DFT results

AgInTeSe [Cc], P1 order with 67% unlike pairs by r²SCAN → volume per atom 30.9 Å3/atom